With HSE06, we obtain for the (111) face of rock-salt CsH (outermost layer half a layer of Cs, subsurface H, from the bulk band edges) an ionization potential (IP) of 2.4 eV.

Calculations on the (111) face of Cs2KFeF6 (space group Fm-3m) (outermost layer half a layer of K, subsurface Cs, from the bulk band edges) with r2SCAN+U yield an ionization potential (IP) of 5.4 eV.

Calculations on the (11-20) face of Ca2CuZn2P3 (space group P63/mmc) (outermost layer Ca2CuZn2P3, subsurface Ca2CuZn2P3, from the bulk band edges) with r2SCAN yield an ionization potential (IP) of 3.5 eV.

Calculations on the (001) face of BiAsN (space group Cm) (outermost layer Bi, subsurface As, from the bulk band edges) with HSE06 yield an ionization potential (IP) of 3.8 eV.

With r2SCAN+rVV10, we obtain for the (10-1) face of C18H20Cu2I2N2O4S2 (space group P-1) (outermost layer OH (out of O2H), subsurface O (out of O2H) and H, from the bulk band edges) an ionization potential (IP) of 5.0 eV.

Calculations on the (010) face of AgHg2BS4 (space group Pmn21) (outermost layer 2 S, subsurface 2 Hg, from the bulk band edges) with r2SCAN yield an ionization potential (IP) of 6.0 eV.

Calculations on the (100) surface of Sr9Cu2Zn4O14 (space group C2/m) (ending in O over SrO2, from the bulk band edges) with HSE06 yield an ionization potential (IP) of 4.5 eV.

Calculations on the (110) surface of Bi2GeO5 (space group Cmc21) (ending in O over Bi and Ge, from the bulk band edges) with HSE06 yield an ionization potential (IP) of 6.4 eV.

With r2SCAN, we obtain for the (100) face of Y2Ag3BiS6 (space group C2/m) (outermost layer AgBiS2, subsurface YAgS2, from the bulk band edges) an ionization potential (IP) of 5.1 eV.

With r2SCAN, we obtain for the (001) surface of Cu2In2Se3S (space group C2) (ending in Cu over Se, from the bulk band edges) an ionization potential (IP) of 5.1 eV.

Calculations on the (001) surface of Mg2OSe (space group Pmmn) (ending in MgSe over O, from the bulk band edges) with HSE06 yield an ionization potential (IP) of 5.8 eV.

Calculations on the (20-1) face of Tl2Hg3S4 (space group C2/c) (outermost layer S, subsurface Hg and Tl, from the bulk band edges) with r2SCAN+rVV10 yield an ionization potential (IP) of 5.7 eV.

Calculations on the (11-2) face of yavapaiite-type BaSn(PO4)2 (outermost layer O, subsurface O and 2 O, from the bulk band edges) with HSE06 yield an ionization potential (IP) of 8.8 eV.

Calculations on the (11-20) face of wurtzite InSb (space group P63mc) (outermost layer InSb, subsurface InSb, from the bulk band edges) with r2SCAN+rVV10 yield an ionization potential (IP) of 4.6 eV. Measurements on InSb (F-43m) find an ionisation energy of 4.8 eV (photoemission threshold).

Calculations on the (310) face of Na2CuAs (space group Cmcm) (outermost layer As, subsurface Na, from the bulk band edges) with r2SCAN yield an ionization potential (IP) of 3.5 eV.

Calculations on the (001) face of Ba2In2O5 (space group C2/c) (outermost layer half a layer of BaO2, subsurface In, from the bulk band edges) with HSE06 yield an ionization potential (IP) of 5.8 eV.